{"formula": "YScO2(O2)", "sg": "Cm", "xc": "r2SCAN", "second-order elastic constant C44 [GPa]": 97.8, "second-order elastic constant C55 [GPa]": 109, "second-order elastic constant C66 [GPa]": 73.0, "second-order elastic constant C15 [GPa]": -49.0, "second-order elastic constant C25 [GPa]": 16.8, "second-order elastic constant C35 [GPa]": 7.6}
{"formula": "SrBiO2(NO3)", "sg": "Cm", "xc": "r2SCAN", "second-order elastic constant C11 [GPa]": 116, "second-order elastic constant C12 [GPa]": 26.5, "second-order elastic constant C13 [GPa]": 23.0, "second-order elastic constant C22 [GPa]": 62.0, "second-order elastic constant C23 [GPa]": 33.7, "second-order elastic constant C33 [GPa]": 99.5}
{"formula": "C24H20BCs", "sg": "I-42m", "xc": "r²SCAN+rVV10 and r²SCAN", "second-order elastic constant C11 [GPa]": 13.0, "second-order elastic constant C12 [GPa]": 7.2, "second-order elastic constant C13 [GPa]": 4.7, "second-order elastic constant C33 [GPa]": 21.5, "second-order elastic constant C44 [GPa]": 2.2, "second-order elastic constant C66 [GPa]": 8.8}
{"formula": "monoclinic AgAsO₂", "sg": "C2", "xc": "r2SCAN", "second-order elastic constant C46 [GPa]": -9.2}